DFT results

When solid Hf(C8H13O3)4 (C8H13O3 has SMILES CC([O-])=CC(=O)OC(C)(C)C) (molecular crystal, space group I41/a, 2 formula units per primitive cell, hypothetical packing copied from the Zr analogue) is calculated with rev-vdW-DF2 (remark: this method missed its lab check on differences between like compounds), the ΔE_ZPE (gas minus crystal) is -5.4 kJ/mol.

We ran RPBE on a cluster of 4 Ag atoms on the bare TiN(100) surface (unreacted with the surface) (remark: the same calculation in r2SCAN+rVV10 missed its lab check; a larger cell may hold a lower, longer shape; the program warned about an electronic state) and found that its energy of the heaped or upright form less the flat-lying form is 0.25 eV.

When the surface reaction between IrCl(CO)3* and Zn(C2H5)* giving Zn(C2H5)Cl* and Ir(CO)3* on iridium (111) is calculated with harmonic transition-state theory on rev-vdW-DF2 (remark: this method missed its lab check on barriers; no saddle, and the path may rise further), the log10(kf/s⁻¹) at 200 °C, per site at unit coverages is 12.4, the log10(kf/s⁻¹) at 300 °C, per site at unit coverages is 12.5 and the log10(kf/s⁻¹) at 400 °C, per site at unit coverages is 12.6.

When an O interstitial complexed with a substitutional C impurity at the Si site in alpha-quartz silica (space group P3221) (charge 0, C1 symmetry, local vibrational mode: the highest of 5, in a phonon gap) is calculated with HSE06 at r²SCAN's lattice (remark: its lab check passed, but had no case like this), the wave number within the harmonic approximation is 1088 1/cm.